DFT results

Task: estimate the TM result for AlLiCa in P$\bar{6}$2m (fixed CaMgAl cell) (remark: doubtful).
Answer: average DOS within approximately ±0.2 eV of the Fermi level 0.979 states/eV per atom

Task: estimate the r2SCAN result for Rh2Ni3 in Immm (-1.5% biaxial strain in the (100) plane, other dimensions held).
Answer: average DOS within approximately ±0.2 eV of the Fermi level 0.964 states/eV per atom, spin polarization around the Fermi energy -62.08 %, maximum atom-resolved spin moment 0.941 μB, energy difference ΔE with respect to the unstrained lattice 9.728 meV per atom and half-trace of the in-plane stress tensor (compression negative) -8.919 GPa

Q: What does r2SCAN give for IrPt3 in Pmmm?
A: The average DOS within approximately ±0.2 eV of the Fermi level is 1.495 states/eV per atom, the avg. Fermi velocity v$_{F}$ is 3.163 10⁵ m/s, the Hill-averaged shear modulus G$_{H}$ is 93.10 GPa, the modulus of elasticity (Hill average) is 252.9 GPa, the polycrystalline Poisson's ratio ν (Hill average) is 0.358 and the longitudinal acoustic velocity (polycrystalline average) is 4.435 km s⁻¹.

Task: estimate the PBEsol result for Pt2AgAu5 in I4/mmm (-1% uniaxial strain along [110]).
Answer: average DOS within approximately ±0.2 eV of the Fermi level 0.437 states/eV per atom, energy difference ΔE with respect to the unstrained lattice 0.192 meV per atom and uniaxial stress (tension positive) -0.400 GPa

Task: estimate the N12 result for scandium monoantimonide in P6$_{3}$/mmc (at a pressure of 2 GPa).
Answer: average DOS within approximately ±0.2 eV of the Fermi level 0.275 states/eV per atom and avg. Fermi velocity v$_{F}$ 5.347 10⁵ m/s

Q: What does HSE12s give for Nb2V3Al in R-3m (-1.2% biaxial strain in the (11-20) plane)?
A: The average DOS within approximately ±0.2 eV of the Fermi level is 0.798 states/eV per atom, the energy difference ΔE with respect to the unstrained lattice is 3.394 meV per atom and the half-trace of the in-plane stress tensor (compression negative) is -3.349 GPa.

Q: What does r2SCAN give for Ga$_{2}$LiGe in P4/mmm?
A: The average DOS within approximately ±0.2 eV of the Fermi level is 0.288 states/eV per atom, the Hill-averaged shear modulus G$_{H}$ is 17.45 GPa, the modulus of elasticity (Hill average) is 47.52 GPa, the stiffness matrix element C11 is 84.42 GPa, the stiffness matrix element C12 is 38.62 GPa and the stiffness matrix element C13 is 44.11 GPa.

Task: estimate the LDA result for ZrTa2C in P63/mmc (on the lattice of ZrW2C).
Answer: average DOS within approximately ±0.2 eV of the Fermi level 0.877 states/eV per atom

Q: What does mTASK give for Pd$_{3}$Ge in Pm$\bar{3}$m (fixed Pd$_{3}$Sn cell)?
A: The average DOS within approximately ±0.2 eV of the Fermi level is 0.317 states/eV per atom and the avg. Fermi velocity v$_{F}$ is 2.308 10⁵ m/s.

Q: What does r2SCAN+SOC give for InCu$_{2}$N in R$\bar{3}$m?
A: The average DOS within approximately ±0.2 eV of the Fermi level is 0.497 states/eV per atom and the avg. Fermi velocity v$_{F}$ is 5.740 10⁵ m/s.

Q: What does HSE06 give for CoNi$_{3}$Nb$_{2}$ in R$\bar{3}$m (at a pressure of 2.5 GPa)?
A: The average DOS within approximately ±0.2 eV of the Fermi level is 1.021 states/eV per atom.

Task: estimate the HSE06 result for Ni$_{2}$Rh$_{2}$AsP in P4mm.
Answer: average DOS within approximately ±0.2 eV of the Fermi level 0.099 states/eV per atom

Q: What does GAM give for Bi$_{2}$TlIn in I$\bar{4}$2d?
A: The average DOS within approximately ±0.2 eV of the Fermi level is 0.253 states/eV per atom.

Q: What does HSE06 give for Al$_{3}$PtNb$_{2}$ in Cmmm (+2% (001) biaxial strain)?
A: The average DOS within approximately ±0.2 eV of the Fermi level is 0.324 states/eV per atom, the energy difference ΔE with respect to the unstrained lattice is 9.562 meV per atom and the half-trace of the in-plane stress tensor (compression negative) is 3.569 GPa.

Task: estimate the optB88-vdW result for Ga$_{2}$IrSc in Cmcm (at a pressure of 6 GPa).
Answer: average DOS within approximately ±0.2 eV of the Fermi level 0.599 states/eV per atom

Q: What does LDA (VWN) give for PtMo$_{2}$Nb in Ama2?
A: The average DOS within approximately ±0.2 eV of the Fermi level is 1.199 states/eV per atom.

Q: What does r2SCAN+rVV10 give for Ag$_{4}$AlTa in F$\bar{4}$3m?
A: The average DOS within approximately ±0.2 eV of the Fermi level is 1.085 states/eV per atom.

Q: What does r2SCAN give for Ag$_{2}$BaAs$_{2}$ in P4/mmm?
A: The average DOS within approximately ±0.2 eV of the Fermi level is 0.344 states/eV per atom, the direction-averaged ω$_{p}$ is 5.379 eV, the ħω_p,ab is 3.891 eV, the free-carrier plasma energy in the c direction is 7.518 eV, the bulk resistivity × MFP, directional mean is 16.08 10⁻¹⁶ Ω m² and the ab-plane ρ × λ is 26.22 10⁻¹⁶ Ω m².

Task: estimate the LDA result for MgTaZn2 in Fm-3m.
Answer: average DOS within approximately ±0.2 eV of the Fermi level 0.882 states/eV per atom and avg. Fermi velocity v$_{F}$ 3.153 10⁵ m/s

Task: estimate the HSE06 result for Co$_{3}$TiB in Pm$\bar{3}$m (remark: doubtful: the average over energy may be far from the value at the Fermi level itself, and can even change the other way).
Answer: average DOS within approximately ±0.2 eV of the Fermi level 0.089 states/eV per atom

Q: What does HISS give for PtAu$_{2}$ in Immm?
A: The average DOS within approximately ±0.2 eV of the Fermi level is 0.264 states/eV per atom and the avg. Fermi velocity v$_{F}$ is 11.56 10⁵ m/s.

Task: estimate the MS2 result for GaAgZnCa in F$\bar{4}$3m.
Answer: average DOS within approximately ±0.2 eV of the Fermi level 0.393 states/eV per atom and avg. Fermi velocity v$_{F}$ 7.982 10⁵ m/s

Q: What does LDA (VWN) give for SrPt2 in Fd-3m?
A: The average DOS within approximately ±0.2 eV of the Fermi level is 0.697 states/eV per atom.

Q: What does TM give for Sc2BiO2 in I4/mmm?
A: The average DOS within approximately ±0.2 eV of the Fermi level is 0.114 states/eV per atom.